First-principles data

We ran PBEsol+D3 on NaClF (space group I4/mmm, No. 139) and found that its computed smallest direct gap is 1.918 eV.

We ran rev-vdW-DF2 on HfV3S5Te3 (space group P3m1, No. 156) and found that its total magnetic moment per atom is 0.17 μB per atom.

We ran r2SCAN meta-GGA on LuNi2Si3 (space group I4/mmm) (on the lattice of ScNi2Si3) and found that its mean NN distance is 2.349 Å and its mean distance d_avg of the 16 nearest atoms from the Lu site is 2.965 Å.

When TiRh2Al5 (space group Cm, No. 8) (under uniaxial strain of +0.8% in the [001] direction) is calculated with r²SCAN+D3(BJ), the atomic volume is 14.6 Å³ per atom.

We ran r2SCAN meta-GGA on Na2CdGeSe3Te (space group Cm, No. 8) and found that its CBM effective mass is 0.19 m_e.

When Nb4W2Mo3 (space group P-3m1, No. 164) (+1% biaxial strain parallel to (0001), zero out-of-plane strain) is calculated with r2SCAN meta-GGA (remark: doubtful), the density of states N(E) averaged over approximately EF ± 0.2 eV is 0.570 states/eV per atom.

We ran PBEsol+DMFT on BaFe2As4O14 (space group C2/c, No. 15) (remark: not the ground state) and found that its largest persistent d-electron local moment in the paramagnet is 4.722 μ_B and its largest instantaneous d-electron local moment is 4.749 μ_B.

When W2S2SeTe (space group P3m1, No. 156) is calculated with r²SCAN+D3(BJ), the atomic volume is 20.2 Å³ per atom.

We ran EAM (force field) on TiCo2PtAl2 (space group Amm2, No. 38) (remark: doubtful: it relaxed to a cell whose proportions differ from the given one's by over 8%) and found that its atomic volume is 14.4 Å³ per atom.

We ran r²SCAN+D3(BJ) on C4H12Cl2CuN20 (space group P4nc, No. 104) and found that its formation energy is -0.06 eV per atom.

When Ru3IrGa4 (space group R-3m, No. 166) is calculated with SevenNet-l3i5 (machine-learned potential), the elastic constant C44 is 38.36 GPa, the Voigt-Reuss-Hill Poisson ratio ν_VRH is 0.418, the longitudinal wave velocity of the polycrystalline aggregate is 4.686 km s⁻¹, the isotropic aggregate VS is 1.763 km s⁻¹ and the Debye temperature from elastic constants is 247.0 K.

We ran GGA-PBEsol on CaPb2S3 (space group I4/mmm, No. 139) and found that its computed smallest direct gap is 0.946 eV.

When ZrCuAl (space group Imma) (-1.5% uniaxial strain along [010]) is calculated with GGA-PBEsol, the density of states N(E) averaged over approximately EF ± 0.2 eV is 1.150 states/eV per atom, the E_strain is 2.405 meV atom⁻¹ and the uniaxial stress σ (positive in tension) is -3.352 GPa.

When tetragonal yttrium dicarbide (space group I4/mmm, No. 139) (under uniaxial strain of +2% in the [110] direction) is calculated with GGA-PBEsol, the density of states N(E) averaged over approximately EF ± 0.2 eV is 0.249 states/eV per atom, the Fermi velocity averaged over the Fermi surface is 9.422 10⁵ m/s, the E_strain is 2.769 meV atom⁻¹ and the uniaxial stress σ (positive in tension) is 4.090 GPa.

We ran AM05 on Fe6BGe2 (space group P-62m, No. 189) (remark: doubtful: it includes the strain energy of another functional's geometry) and found that its formation energy is -0.24 eV per atom.

We ran DFT-LDA on Sn3PbO8 (space group Pm, No. 6) (under biaxial strain of +2% in the (001) plane) and found that its lowest photon energy hν with α ≥ 10 μm⁻¹ is 2.162 eV, its power reflection coefficient at 589 nm is 20.26 %, its index of refraction n for 589 nm light is 2.547, its extinction coefficient k at 589 nm is 0.442, its index of refraction n for 193 nm light is 2.198 and its extinction coefficient k at 193 nm is 0.545.